With r²SCAN-L, we obtain for the (110) surface plane of WNi3Zn2 (P4/mmm) (t_film = 7.5 Å) (remark: doubtful: it includes the strain energy of another functional's geometry) a surface formation energy of 2.10 J/m^2.
With HSE06, we obtain for the (010) surface plane of SrZrSe3 (Pnma) (t_film = 7.9 Å) a surface formation energy of 0.51 J/m^2.
With HSE12s, we obtain for the (10-10) surface of ZrV2 (P63/mmc) (8.9 Å film) (remark: doubtful: it includes the strain energy of another functional's geometry) a surface formation energy of 1.87 J/m^2.
Calculations on the (100) surface plane of Rb2PdSe2 (Immm) (t_film = 7.6 Å) with r2SCAN yield a surface formation energy of 0.66 J/m^2.
Calculations on the (10-10) surface plane of Ta5Mo (P-3m1) (t_film = 8.0 Å) with HSE06 (remark: doubtful: it includes the strain energy of another functional's geometry) yield a surface formation energy of 3.15 J/m^2.
With HSE06, we obtain for the (110) surface of SrCaAuN (Cmcm) (10.8 Å film) (remark: doubtful: it includes the strain energy of another functional's geometry) a surface formation energy of 1.02 J/m^2.
Calculations on the (100) surface plane of MgPt2In (I4/mmm) (t_film = 10.4 Å) with r2SCAN yield a surface formation energy of 1.27 J/m^2.
Calculations on the (100) surface plane of ScTe4 (P4/mcc) (t_film = 12.6 Å) with HISS+SOC (remark: doubtful: it includes the strain energy of another functional's geometry) yield a surface formation energy of 0.09 J/m^2.
With HISS+SOC, we obtain for the (100) surface plane of LuAu3 (Pmmn) (t_film = 7.4 Å) (remark: doubtful: it includes the strain energy of another functional's geometry) a surface formation energy of 1.13 J/m^2.
With HSEsol, we obtain for the (110) surface plane of MgIr8 (I4/mmm) (t_film = 11.5 Å) (remark: doubtful: it includes the strain energy of another functional's geometry) a surface formation energy of 3.40 J/m^2.
Calculations on the (110) surface plane of IrRhZnSn (F-43m) (t_film = 6.6 Å) with TM (remark: doubtful: it includes the strain energy of another functional's geometry) yield a surface formation energy of 1.71 J/m^2.
Calculations on the (010) surface plane of Pd3As2 (Ibam) (t_film = 5.1 Å) with PBEsol yield a surface formation energy of 0.80 J/m^2.